crystal  space group  case  method  remark  result
α-quartz SiO2(10-10) with 7.6 × 10¹⁴ vicinal silanols cm⁻²  -  etch step (*O)Si(OH)3 + H2O(g) → *OH + Si(OH)4(g) (H2O breaking the last Si-O back bond; once the site has reacted with 2 H2O), lateral cell size: 1.31 nm²  HSE06-D3(BJ)//r²SCAN+rVV10  r2SCAN+rVV10 missed its lab check on barriers  activation energy from the adsorbed state 1.55 eV; relative TS energy (separated reactants = 0) 0.79 eV; reverse activation barrier with respect to the adsorbed final state 0.99 eV; overall energy barrier (largest increase from any state to a subsequent one, including desorption) 1.59 eV
amorphous In-Ga-Zn oxide (In:Ga:Zn = 2:3:1)  -  O atom (bonded to 1 In, 1 Ga and 1 Zn; 3.02 Å from the defect) at interstitial H (charge +1; as a hydroxyl; nearest metals Zn at 2.3 Å, Zn at 2.4 Å, Ga at 2.4 Å, Ga at 2.5 Å and In at 3.0 Å)  r2SCAN  not checked against measurements; a learned potential made the glass; without the cell's charged background, about 0.2 eV higher per unit of positive charge; with the core hole its sign may differ  initial-state O 1s core-level binding energy shift relative to the O average in the defect-free film -0.18 eV; initial-state contribution to the O 1s binding energy shift, referenced to the same atom with no defect present 0.06 eV
the reaction Ni(CH2CHCH2)(Cp)* → Ni(CH2CHCH2)* + (Cp)* on Al/Ni-terminated NiAl(110) precovered with 12.8 Al per nm²  -  0.94 nm² cell  harmonic transition-state theory on rev-vdW-DF2  this method missed its lab check on clean surfaces' barriers; the surface itself rearranges; the barrier may be far too high, as the path may not begin at the reactant's lowest pose; the saddle has no imaginary mode on a rigid slab; DFT didn't follow the whole path  log10 of the forward rate coefficient in s⁻¹ at 200 °C 0.3; log10 of the forward rate coefficient in s⁻¹ at 300 °C 2.4; log10 of the forward rate coefficient in s⁻¹ at 400 °C 3.8; log10 of the backward rate constant in site⁻¹ s⁻¹ at 300 °C and unit coverages -8.0
thermal ALD HfSi (substrate: HfSi(210) with b < c < a, termination: Si, pulse order: HfCl4, SiH4)  -  doses: 10 Pa for 2 s then 100 Pa for 10 s, with 5 s purges  a mean-field microkinetic model on RPBE//rev-vdW-DF2 (worse than guessing on published processes)  this model missed its lab check; no growth of HfSi; that may be false, as this functional puts deposition too far uphill  net Hf GPC at 100 °C 0.00 atoms/nm²; net Si GPC at 100 °C 0.00 atoms/nm²; net Hf GPC at 200 °C 0.00 atoms/nm²; net Si GPC at 200 °C 0.00 atoms/nm²; net Hf GPC at 300 °C 0.00 atoms/nm²; net Si GPC at 300 °C 0.00 atoms/nm²
reaction cyclo[C(CH3)(NCH3)N(CH3)SiH]* → SiHC(CH3)(NCH3)2* on Ni/Si-terminated NiSi(010) (axes b < a < c)  -  -  optB88-vdW//rev-vdW-DF2  not checked against measurements  Δ_rE for separately adsorbed species -0.21 eV
ZrO2, tetragonal, S.G. P42/nmc, cation sites 6.25% Ca and 12.5% Ta  -  unstressed, disorder represented by a single Zr26Ta4Ca2O64 quasirandom cell  r²SCAN+rVV10  the cell is held, and may deform if free  effective polar phonon frequency 179 1/cm
amorphous indium gallium zinc oxide with an atomic ratio of In:Ga:Zn = 1:1:4  -  Ga atom (bonded to 4 O; 2.22 Å from the defect) at interstitial H (charge -1; as H on metal; nearest metals Zn at 1.6 Å, Ga at 2.2 Å, Ga at 2.6 Å, Ga at 3.0 Å and Zn at 3.1 Å)  LAK on r²SCAN geometries  such values missed their lab check; a learned potential made the glass; usually not the lowest form at this charge; includes a lasting rearrangement of the glass  NQCC C_Q for Ga-71 31.0 MHz
GaSe/HfSSe van der Waals heterostructure with GaSe below and HfSSe above, AbbA CbA stacked, HfSSe sequence Se-Hf-S from the bottom  -  stacking sequence read from the bottom up, capital letters denote anions, lattice-matched by strain  r²SCAN+rVV10  not checked against measurements  valence band maximum with respect to the top-side vacuum level, at 0.17 of the Γ→K distance -5.935 eV; layer 1 character of the valence-band maximum (bottom layer = 1) 85 %; layer 2 character of the valence-band maximum (bottom layer = 1) 15 %; conduction band minimum at M relative to the top vacuum level -4.942 eV; fraction of the CBM probability density in layer 1 from the bottom 1 %; fraction of the CBM probability density in layer 2 from the bottom 99 %
cubic zinc selenide  -  Se-site H, charge state +1, off-center H, free-carrier scattering neglected, defect concentration 1×10²⁰ cm⁻³  r²SCAN + T-matrix and Boltzmann transport  this method missed its lab check on dopants that give free carriers; the defect's scattering is probably a little low  κ_ph at T = 200 K 13.2 W/m·K; κ_ph at T = 400 K 7.88 W/m·K; κ_ph at T = 600 K 5.58 W/m·K
Mo substituted for one N atom 4.8 Å below the N-terminated ε-TaN(10-11) surface  -  off-site relaxation of Mo  RPBE on rescaled rev-vdW-DF2 geometries  the same calculation in rev-vdW-DF2 missed its lab check on pure metals; metastable, as a structure with a displaced host atom lies over 1 eV lower  Mo-for-N substitution energy vs. solid Mo (Mo source) and NH3(g) less 3/2 H2 (N sink) 8.18 eV
bare TiO2-terminated tetragonal SrTiO3(001)  -  etch step CHF3(g) → CHF2 (on 1 O and 1 Ti) + F (on 1 Ti) (CHF3 breaking its C-F bond), in-plane supercell area: 1.21 nm2  transition-state theory on HSE06-D3(BJ)//r²SCAN+rVV10  not checked against measurements  common logarithm of the reaction frequency per free site in s⁻¹ at 25 °C, gas supplied at 1 Torr -17.1; common logarithm of the reaction frequency per free site in s⁻¹ at 250 °C, gas supplied at 1 Torr -9.2; common logarithm of the reaction frequency per free site in s⁻¹ at 600 °C, gas supplied at 1 Torr -4.8; log10 of the rate coefficient in s⁻¹ for crossing the activation barrier from the adsorbed state, 25 °C -14.2; log10 of the rate coefficient in s⁻¹ for crossing the activation barrier from the adsorbed state, 250 °C -2.9; log10 of the rate coefficient in s⁻¹ for crossing the activation barrier from the adsorbed state, 600 °C 3.3
decomposition of adsorbed CF2C(O)O to adsorbed CF2 and adsorbed CO2 on the Rh(100) surface  -  -  rev-vdW-DF2  this method missed its lab check  energy barrier for the surface reaction from the adsorbed initial state 0.87 eV
layered hexagonal (held flat) AlN with Mg on 8.33% of the cation sites and Hf on 8.33% of the cation sites  -  clamped to the wurtzite phase's (0001) plane at -3% biaxial strain, one quasi-random Al40Mg4Hf4N48 cell  LDA  not checked against measurements  unit-cell parameter a 3.060 Å; lattice constant c 4.599 Å
(2×1) O overlayer of 0.5 ML coverage on Mo(110), O in threefold hollows  -  one impact of a neutral 25 eV Ar atom, normal incidence, aimed 0.1 Å from the highest atom (O), path passing 0.10 Å from O 1.1 Å above the top and 1.65 Å from Mo at the top, slab at 0 K, depth below the host's highest atom (negative above)  r²SCAN molecular dynamics  one trajectory, not a mean  E_kin of the slab at 1.2 fs 0.00 eV; E_kin of the slab at 7.1 fs 0.00 eV; E_kin of the slab at 13.1 fs 0.06 eV; E_kin of the slab at 19.6 fs 1.94 eV; E_kin of the slab at 24.6 fs 6.73 eV; E_kin of the slab at 32.8 fs 15.99 eV
Zn_Hf near the a-HfO2/a-InGaZnO4 interface  -  a-HfO2 side, 2.6 Å from interface 2, site with 6 O nearest neighbors  HSE06  one site in one model; includes a wider rearrangement of the stack; involves a charge at which the stack's own anions bond to each other; not converged with the cell's size; this method missed its lab check  spacing of the (q/q−1) and (q+1/q) charge transition levels, U_eff = ε(q/q−1) − ε(q+1/q), at q = +1 1.29 eV; spacing of the (q/q−1) and (q+1/q) charge transition levels, U_eff = ε(q/q−1) − ε(q+1/q), at q = 0 0.19 eV
the reactant complex of the gas-phase ligand exchange ZrCl4 + Ga(CH3)3 → Zr(CH3)Cl3 + Ga(CH3)2Cl  -  singlet  ωB97M-V//ωB97X-D3(BJ)  not checked against measurements  enthalpy relative to the separated reactants at 298 K -38.4 kJ mol⁻¹
reaction HI* → H* + I* on Ru(0001) precovered with 1.9 (EtCp) per nm²  -  periodic surface cell of 1.59 square nanometres  harmonic transition-state theory on optB88-vdW//rev-vdW-DF2  the same calculation in rev-vdW-DF2 missed its lab check on clean surfaces' barriers; any barrier to entering the layer is left out  log10 of the reactive uptake coefficient at 300 °C, excluding site blocking by the layer 0.0
C substituting for O together with added H near the amorphous SiO2/amorphous InGaZnO4 interface (structural model 2)  -  depth in a-InGaZnO4 = 6.6 Å, relative to interface 1  HSE06  one site in one model; the passivant doesn't stay bonded at the defect  total spin moment in charge state 0 1 Bohr magnetons; largest atomic Hirshfeld spin population, on C, charge state 0 0.62 Bohr magnetons
HZO (HfZrO4)  Pc  O-site N, O site, 2 Hf + 1 Zr neighbours at a mean 2.11 Å, net moment 1 μB at charge 0 and 0 μB at charge -1, metastable form at charge -1  HSE06  one charge is never the lowest (negative U); such values missed their lab check  Franck–Condon energy E_FC in final charge state 0, from the ground-state geometry of initial charge state -1 1.22 eV; Huang–Rhys factor in charge state 0, starting from the geometry of charge state -1 33; effective harmonic phonon energy of the q = 0 potential energy curve in the 0/-1 configuration coordinate diagram 31 meV; Franck–Condon energy E_FC in final charge state -1, from the ground-state geometry of initial charge state 0 1.23 eV; Huang–Rhys factor in charge state -1, starting from the geometry of charge state 0 32; effective harmonic phonon energy of the q = -1 potential energy curve in the 0/-1 configuration coordinate diagram 33 meV
subsurface N_i in W(100)  -  1.2 nitrogen atoms per nm², in the most stable of the sites lying 2.15 to 4.3 Å under the surface  rev-vdW-DF2  -  N local vibrational mode (LVM) frequency, lowest of three, host frozen 429 1/cm; N vibrational frequency (second highest of three modes, frozen lattice) 432 1/cm; N vibrational frequency (highest of three modes, frozen lattice) 904 1/cm
titanium aluminide (TiAl)  P4/mmm  freestanding 1.27 nm (110) film, orientation relative to the four-atom cell axes, 9 atomic planes with aluminum as the outermost plane on each side  RPBE on rescaled r²SCAN geometries  not checked against measurements  energy per atom relative to the bulk crystal at 0 K (excess atoms referenced to Al metal) 0.185 eV atom⁻¹; excess energy per unit nominal surface area at 0 K with metallic aluminum as the reference for surplus atoms 1.14 J/m^2
elementary step CH3CNCH3* + * → CH3NCCH2* + H* on Ni2Al3(10-11) with Al termination  -  -  rev-vdW-DF2  -  C-H bond length in the transition state (breaking bond) 1.70 Å; imaginary frequency of the transition state (magnitude, rigid slab) 894 1/cm; net adsorbate charge at the transition state from Bader analysis -2.48 e; ZPE correction to E_a,fwd -0.17 eV
4H-SiC  P63mc  As on Si's site next to interstitial N, in its lowest form at each charge  DD-r²SCAN  the pair may not be bound; not checked against measurements  defect relaxation volume in charge state +2 at E_F = E_VBM 12.7 Å³; defect relaxation volume in charge state +2 at E_F = E_CBM 13.6 Å³; rate of change of the formation energy with equibiaxial tensile strain in (001), charge +2, Fermi level at the top of the valence band -420 meV/%; strain sensitivity of the defect formation energy under [100] uniaxial tensile stress, signed minimum over orientations (q = +2, Fermi level at VBM) -217 meV/%; strain coefficient of the formation energy (tension positive) for uniaxial loading along [100] with free lateral relaxation, most positive over orientations, charge +2, Fermi level at E_V -72 meV/%
copper dialuminide (CuAl2)  I4/mcm  brittle cleavage parallel to the (100) crystallographic plane, C16, cut sharing the atoms of one plane between the two halves, Al outermost on each  r²SCAN+rVV10 on r²SCAN geometries  not checked against measurements; this cut was chosen for its relaxed work, and a flat one may break fewer bonds  unrelaxed work of separation (both surfaces combined) 3.70 J/m^2; critical stress σ_c for rigid cleavage, estimated at the r²SCAN peak-stress opening 20.0 GPa
amorphous indium gallium zinc oxide with an atomic ratio of In:Ga:Zn = 1:4:1  -  Ga atom (bonded to 5 O; to 4 O without the defect; 3.76 Å from the defect) at an O vacancy holding two H (charge 0; as two H on metals; the missing O was bonded to 2 Ga and 1 Zn; nearest metals Ga at 1.8 Å, Ga at 2.4 Å, Zn at 2.6 Å, Ga at 3.0 Å and Ga at 3.6 Å)  HSE06 on r²SCAN geometries  such values missed their lab check; a learned potential made the glass; includes a lasting rearrangement of the glass  NQCC C_Q for Ga-71 -8.5 MHz
conversion of Si(OH)3(SiH2CH3) and H2O2 to Si(OH)3(OSiH2CH3) and H2O in an aqueous medium  -  un-ionized molecules at 1 M in pure water, without explicit solvation  ωB97M-V/SMD//B3LYP-D4  checked against only a few measurements  Gibbs free energy of reaction at 25 °C -559.7 kJ mol⁻¹; electronic reaction energy -577.3 kJ mol⁻¹
TaC  Fm-3m  Os migration by the vacancy mechanism, on Ta's site, paired with a vacancy of Ta  r2SCAN  this method missed its lab check  activation energy of diffusion at a fixed vacancy concentration 4.37 eV
am-InGaZnO4 with a surface OH concentration of 6.9 per nm²  -  C atom (bonded to H and 2 C; C-C 1.38 to 1.45 Å) of intact adsorbed Pt(MeCp)Me3, adsorbed at an areal density of 0.86/nm²  PBEsol ΔSCF on r²SCAN+rVV10 geometries  its lab check passed, but had no case like this; one small patch, and a learned potential made the glass; the surface is metastable, as it has a lower form; partly dissociated, with a bond stretched by over 18%; a bond of the surface opens  C 1s core-level binding energy (CLBE, from the surface's pre-adsorption vacuum level, aligned to one measured peak) 288.70 eV
amorphous indium gallium zinc oxide with an atomic ratio of In:Ga:Zn = 2:1:3  -  Ga atom (bonded to 4 O; 3.14 Å from the defect) at an O vacancy holding one H (charge -1; as H on metal; the missing O was bonded to 2 In and 1 Ga; nearest metals Ga at 2.0 Å, In at 2.4 Å, In at 2.4 Å, Zn at 3.1 Å and Ga at 3.1 Å)  HSE06 on r²SCAN geometries  such values missed their lab check; a learned potential made the glass; it may ionize in a larger cell; metals trap two of the electrons, and in HSE06 such forms are almost never as stable as charge +1; includes a lasting rearrangement of the glass  NQCC C_Q for Ga-71 27.6 MHz
A-lanthana  -  La-site Ti, charge +2, spin 1/2, about Cs symmetry, nucleus: O with 1 Ti at 1.83 Å and 3 La at 2.57 to 2.79 Å, 2.97 Å from the atom with the most spin, mean of 2 alike  HSE06  -  atomic p spin population ρ_p (PAW sphere) 0.028 electrons
amorphous Mo2C with one added Mg atom  -  relaxed from the largest voids, site-averaged  RPBE on r²SCAN geometries  not checked against measurements; a learned potential made the glass  E_sol vs. bulk Mg 1.86 eV
bare TiN(111), ending in Ti  -  recoil ejection of Ti from the surface, kick along the outward normal to the Ti atom, which has 3 Ti-N bonds to the surface and is outermost, 0.93 nm² cell at 0 K  PBEsol on r²SCAN geometries  not checked against measurements; the free atom's calculated spin isn't the real one's  neutral Ti removal energy at frozen geometry 8.07 eV